Calculated properties

We ran r2SCAN meta-GGA on the (100) facet of Sc₅Ga₂Te₂ (Cmce, No. 64) and found that its γ_surf is 0.44 J/m².

When the (112) facet of Nb₄W₅ (I4/mmm, No. 139) is calculated with r2SCAN meta-GGA, the γ_surf is 3.14 J/m².

We ran r2SCAN+rVV10 on the (130) facet of Ba₂CdSb₂ (Cmc2₁, No. 36) and found that its γ_surf is 0.60 J/m².

We ran r2SCAN meta-GGA on the (010) facet of Tb₂AgSi₃ (Fmmm, No. 69) and found that its γ_surf is 1.29 J/m².